crystal	symmetry	case	theory	result
Sn2CdZnO6	R32, No. 155	-	HSE06	median of the optical transition energies 10.43 eV
BaSrSn2F12	R-3m	-	HSE06	median of the optical transition energies 16.32 eV
ZnTe	C222	-	HSE12	median of the optical transition energies 4.569 eV
FeGe2	P42/mnm	-	EV93	median of the optical transition energies 3.349 eV
PbHg2BeS4	P-42m, No. 111	-	HSE06	median of the optical transition energies 5.378 eV
NaCd2InS4	I-42m	-	HSE06	median of the optical transition energies 6.874 eV
ZrHfPb2O6	R-3, No. 148	-	PBEsol	median of the optical transition energies 5.980 eV
Bi3Sb5O4S8	Imm2	-	r2SCAN+D4	median of the optical transition energies 2.116 eV
InAuZr	F-43m, No. 216	-	HSE06	median of the optical transition energies 2.519 eV
LaBiO4	C2/c	-	HSE06	median of the optical transition energies 9.210 eV
InMg2LiSe4	Ama2, No. 40	-	B3PW91	median of the optical transition energies 7.166 eV
rock salt PbSe	-	-	HSE06	median of the optical transition energies 3.208 eV
SnCdPbSe3	C2, No. 5	-	mTASK	median of the optical transition energies 3.653 eV
CdO	Pm-3n, No. 223	-	r2SCAN	median of the optical transition energies 3.413 eV
Cd2GeSe4	Fmm2, No. 42	-	GAM	median of the optical transition energies 4.742 eV
Mg2SbAsSe6	R3	-	rev-vdW-DF2	median of the optical transition energies 3.340 eV; mixing enthalpy with respect to R-3 MgSbSe3 and R-3 MgAsSe3 2.011 meV/atom
Ba3SiS2O3	R3m, No. 160	-	DD-r2SCANH	median of the optical transition energies 9.684 eV
HfSrO3	P4/mbm, No. 127	-	DD-r2SCANH	median of the optical transition energies 11.61 eV
MgAs4	P21/c, No. 14	-	HSE06	median of the optical transition energies 4.548 eV
Ag2SrGeS4	I222, No. 23	-	evGW0@r2SCAN	median of the optical transition energies 6.689 eV
Bi2La2O4I3Br	I4mm, No. 107	-	rev-vdW-DF2	median of the optical transition energies 5.266 eV; mixing enthalpy with respect to P4mm LaBiO2I2 and P4mm LaBiO2Br2 12.76 meV/atom
Hg2Sn4SeS2Te3	Pm, No. 6	-	r2SCAN	median of the optical transition energies 2.275 eV; mixing enthalpy with respect to Pm Sn4Hg2S3Te3 and Pm Sn4Hg2Se3Te3 2.331 meV/atom
SrGe2O5	P-1, No. 2	-	r2SCAN	median of the optical transition energies 10.72 eV
wurtz-stannite CdLi2GeO4	-	Hg-on-Cd substitution, substituted fraction x = 1/4	r2SCAN	median of the optical transition energies 9.483 eV
TiTeSe4O12	P-1, No. 2	-	HSE06	median of the optical transition energies 7.529 eV
CaH2	Fm-3m	-	HSE06+BSE	median of the optical transition energies 4.405 eV
Sb4SiSe7S	R3m	-	TPSSh	median of the optical transition energies 3.789 eV
In2S3	Cc, No. 9	-	HSE06	median of the optical transition energies 6.857 eV
RhLiSe2	P-3m1, No. 164	neutral Ar interstitial, 36-atom host supercell	PBEsol	median of the optical transition energies 1.706 eV
Na6S2O9	I4/mmm, No. 139	Se-on-O substitution (6-fold site), substituted fraction x = 1/18	r2SCAN	median of the optical transition energies 11.15 eV
Zn4STe3	Cm, No. 8	-	HSE06	median of the optical transition energies 5.679 eV
Ta2ZnO6	C2, No. 5	-	r2SCAN	median of the optical transition energies 8.574 eV